According to vdW-DF2, tBuOH adsorbed on bare Ir(111) (coverage 0.98 per nm², intact) has a d_min(O_ads-Ir_surf) of 2.45 Å.